{"formula": "In1 Ni1 Pr1", "sg": "P-62m, hexagonal", "xc": "DFT-r2SCAN", "dω/dP of the highest-frequency phonon [cm-1/GPa]": 4.8, "−d ln ω_max/d ln V": 2.16, "minimum mode Grüneisen parameter for frequencies at or above 50 cm-1": 1.3, "B [GPa]": 82}
{"formula": "5H-CaAlSi", "sg": "P-6m2, hexagonal", "xc": "DFT-r2SCAN", "remark": "In frozen waves, with the same functional and other k-points, the mode nearest to the one at 17 cm⁻¹ lies at 39, so that frequency is doubtful", "dω/dP of the highest-frequency phonon [cm-1/GPa]": 6.2, "−d ln ω_max/d ln V": 0.71, "minimum mode Grüneisen parameter for frequencies at or above 50 cm-1": 0.7, "B [GPa]": 52}
{"formula": "ScNi2", "sg": "Fd-3m", "xc": "DFT-r2SCAN", "dω/dP of the highest-frequency phonon [cm-1/GPa]": 4.8, "−d ln ω_max/d ln V": 2.27, "minimum mode Grüneisen parameter for frequencies at or above 50 cm-1": 0.5, "B [GPa]": 156}
{"formula": "Ca1 Cu2 O2", "sg": "I4_1/amd, tetragonal", "xc": "DFT-r2SCAN", "dω/dP of the highest-frequency phonon [cm-1/GPa]": 5.2, "−d ln ω_max/d ln V": 0.65, "minimum mode Grüneisen parameter for frequencies at or above 50 cm-1": -1.3, "B [GPa]": 78}
{"formula": "HfZrO4", "sg": "P21", "xc": "DFT-r2SCAN", "dω/dP of the highest-frequency phonon [cm-1/GPa]": 3.2, "−d ln ω_max/d ln V": 0.93, "minimum mode Grüneisen parameter for frequencies at or above 50 cm-1": 0.29, "B [GPa]": 213}
{"formula": "Cl1 H3 Li4 O3", "sg": "P2_1/m, monoclinic", "xc": "DFT-r2SCAN", "dω/dP of the highest-frequency phonon [cm-1/GPa]": 4.3, "−d ln ω_max/d ln V": 0.03, "minimum mode Grüneisen parameter for frequencies at or above 50 cm-1": -0.16, "B [GPa]": 22}
{"formula": "antifluorite dilithium selenide", "xc": "DFT-r2SCAN", "dω/dP of the highest-frequency phonon [cm-1/GPa]": 12.5, "−d ln ω_max/d ln V": 1.26, "minimum mode Grüneisen parameter for frequencies at or above 50 cm-1": 1.26, "B [GPa]": 35}
{"formula": "Bi1 O4 Te1", "sg": "C2, monoclinic", "xc": "DFT-r2SCAN", "dω/dP of the highest-frequency phonon [cm-1/GPa]": 4.8, "−d ln ω_max/d ln V": 0.52, "B [GPa]": 80}
{"formula": "Ni2 O7 Sc2", "sg": "Fd-3m, cubic", "xc": "r²SCAN+U", "dω/dP of the highest-frequency phonon [cm-1/GPa]": 5.0, "−d ln ω_max/d ln V": 1.59, "minimum mode Grüneisen parameter for frequencies at or above 50 cm-1": 0.75, "B [GPa]": 232}
{"formula": "Ru1 Sb1", "sg": "Pnma, orthorhombic", "xc": "DFT-r2SCAN", "dω/dP of the highest-frequency phonon [cm-1/GPa]": 2.9, "−d ln ω_max/d ln V": 1.91, "minimum mode Grüneisen parameter for frequencies at or above 50 cm-1": 1.4, "B [GPa]": 154}
{"formula": "orthorhombic SiSe2", "sg": "Ibam", "xc": "r²SCAN+rVV10", "dω/dP of the highest-frequency phonon [cm-1/GPa]": 1.7, "−d ln ω_max/d ln V": 0.04, "minimum mode Grüneisen parameter for frequencies at or above 50 cm-1": -0.2, "B [GPa]": 12}
{"formula": "N4 Ti3 Zr1", "sg": "Cmmm, orthorhombic", "xc": "DFT-r2SCAN", "dω/dP of the highest-frequency phonon [cm-1/GPa]": 3.3, "−d ln ω_max/d ln V": 1.52, "minimum mode Grüneisen parameter for frequencies at or above 50 cm-1": 1.22, "B [GPa]": 281}
{"formula": "S1 Sc4 Te5", "sg": "C2/m, monoclinic", "xc": "r²SCAN+rVV10", "dω/dP of the highest-frequency phonon [cm-1/GPa]": 3.0, "−d ln ω_max/d ln V": 0.45, "minimum mode Grüneisen parameter for frequencies at or above 50 cm-1": 0.45, "B [GPa]": 43}
{"formula": "kesterite CZGeS", "xc": "DFT-r2SCAN", "dω/dP of the highest-frequency phonon [cm-1/GPa]": 6.5, "−d ln ω_max/d ln V": 1.46, "minimum mode Grüneisen parameter for frequencies at or above 50 cm-1": -0.2, "B [GPa]": 83}
{"formula": "P6 Sn2 Sr5", "sg": "Pbam, orthorhombic", "xc": "r²SCAN+rVV10", "dω/dP of the highest-frequency phonon [cm-1/GPa]": 5.3, "−d ln ω_max/d ln V": 0.80, "minimum mode Grüneisen parameter for frequencies at or above 50 cm-1": 0.4, "B [GPa]": 50}
{"formula": "normal spinel magnesium aluminium oxide", "xc": "DFT-r2SCAN", "dω/dP of the highest-frequency phonon [cm-1/GPa]": 4.3, "−d ln ω_max/d ln V": 1.13, "minimum mode Grüneisen parameter for frequencies at or above 50 cm-1": 0.24, "B [GPa]": 201, "lab value": "bulk modulus 202 GPa (spinel, adiabatic)"}
{"formula": "florenskyite (TiFeP)", "xc": "DFT-r2SCAN", "dω/dP of the highest-frequency phonon [cm-1/GPa]": 3.9, "−d ln ω_max/d ln V": 1.59, "minimum mode Grüneisen parameter for frequencies at or above 50 cm-1": 0.95, "B [GPa]": 166}
{"formula": "Bi1 Sb3 Te6", "sg": "R-3m, rhombohedral", "xc": "r²SCAN+rVV10", "dω/dP of the highest-frequency phonon [cm-1/GPa]": 2.1, "−d ln ω_max/d ln V": 0.30, "minimum mode Grüneisen parameter for frequencies at or above 50 cm-1": 0.1, "B [GPa]": 28, "lab value": "Bi0.5Sb1.5Te3 (alloy, R-3m): bulk modulus 43.7 GPa (initial sample before powdering, 4 mass% excess Te, ultrasonic)"}
{"formula": "F6 Ga1 In1 V1", "sg": "P312, trigonal", "xc": "r²SCAN+U", "dω/dP of the highest-frequency phonon [cm-1/GPa]": 4.6, "−d ln ω_max/d ln V": 0.33, "minimum mode Grüneisen parameter for frequencies at or above 50 cm-1": -1.0, "B [GPa]": 37}
{"formula": "Bi3 Cu1 Zr5", "sg": "P6_3/mcm, hexagonal", "xc": "DFT-r2SCAN", "dω/dP of the highest-frequency phonon [cm-1/GPa]": 4.0, "−d ln ω_max/d ln V": 1.79, "minimum mode Grüneisen parameter for frequencies at or above 50 cm-1": 1.0, "B [GPa]": 111}
{"formula": "Sc5SeS4", "sg": "R-3m", "xc": "DFT-r2SCAN", "dω/dP of the highest-frequency phonon [cm-1/GPa]": 5.3, "−d ln ω_max/d ln V": 1.64, "minimum mode Grüneisen parameter for frequencies at or above 50 cm-1": 1.4, "B [GPa]": 102}
{"formula": "Gd3Al5O12", "sg": "Ia-3d", "xc": "DFT-r2SCAN", "dω/dP of the highest-frequency phonon [cm-1/GPa]": 4.8, "−d ln ω_max/d ln V": 1.04, "minimum mode Grüneisen parameter for frequencies at or above 50 cm-1": 0.62, "B [GPa]": 185}
{"formula": "Fe6 Ge6 Nb1", "sg": "P6/mmm, hexagonal", "xc": "DFT-r2SCAN", "dω/dP of the highest-frequency phonon [cm-1/GPa]": 5.0, "−d ln ω_max/d ln V": 2.18, "minimum mode Grüneisen parameter for frequencies at or above 50 cm-1": 0.89, "B [GPa]": 148}
{"formula": "Al1 Ni4 Zr5", "sg": "P4/m, tetragonal", "xc": "DFT-r2SCAN", "dω/dP of the highest-frequency phonon [cm-1/GPa]": 3.2, "−d ln ω_max/d ln V": 1.54, "minimum mode Grüneisen parameter for frequencies at or above 50 cm-1": -0.3, "B [GPa]": 140}
{"formula": "CuIn4AlSe8", "sg": "P-42m", "xc": "r²SCAN+rVV10", "dω/dP of the highest-frequency phonon [cm-1/GPa]": 6.0, "−d ln ω_max/d ln V": 0.62, "minimum mode Grüneisen parameter for frequencies at or above 50 cm-1": -0.8, "B [GPa]": 38}
{"formula": "Cu7 Ni1", "sg": "Fm-3m, cubic", "xc": "DFT-r2SCAN", "dω/dP of the highest-frequency phonon [cm-1/GPa]": 3.7, "−d ln ω_max/d ln V": 2.36, "minimum mode Grüneisen parameter for frequencies at or above 50 cm-1": 1.5, "B [GPa]": 171}
{"formula": "Cd5SeS4", "sg": "R3m", "xc": "r²SCAN+rVV10", "dω/dP of the highest-frequency phonon [cm-1/GPa]": 6.6, "−d ln ω_max/d ln V": 1.34, "minimum mode Grüneisen parameter for frequencies at or above 50 cm-1": 0.8, "B [GPa]": 61}
{"formula": "Y6 Zn23", "sg": "Fm-3m, cubic", "xc": "DFT-r2SCAN", "dω/dP of the highest-frequency phonon [cm-1/GPa]": 4.9, "−d ln ω_max/d ln V": 1.80, "minimum mode Grüneisen parameter for frequencies at or above 50 cm-1": 1.4, "B [GPa]": 84}
{"formula": "Cu2 Ga1 In1 Te4", "sg": "I-42m, tetragonal", "xc": "r²SCAN+rVV10", "dω/dP of the highest-frequency phonon [cm-1/GPa]": 6.1, "−d ln ω_max/d ln V": 1.54, "minimum mode Grüneisen parameter for frequencies at or above 50 cm-1": -0.3, "B [GPa]": 55}
{"formula": "Ca1 F8 Sb2", "sg": "C2/m, monoclinic", "xc": "r²SCAN+rVV10", "dω/dP of the highest-frequency phonon [cm-1/GPa]": 6.8, "−d ln ω_max/d ln V": 0.40, "minimum mode Grüneisen parameter for frequencies at or above 50 cm-1": -1.8, "B [GPa]": 32}
{"formula": "WSeS", "sg": "P-3m1", "xc": "r²SCAN+rVV10", "dω/dP of the highest-frequency phonon [cm-1/GPa]": 4.0, "−d ln ω_max/d ln V": 0.38, "minimum mode Grüneisen parameter for frequencies at or above 50 cm-1": 0.16, "B [GPa]": 41}
{"formula": "Ba1 O5 Y2 Zn1", "sg": "Pnma, orthorhombic", "xc": "DFT-r2SCAN", "dω/dP of the highest-frequency phonon [cm-1/GPa]": 5.8, "−d ln ω_max/d ln V": 1.33, "minimum mode Grüneisen parameter for frequencies at or above 50 cm-1": 0.84, "B [GPa]": 137}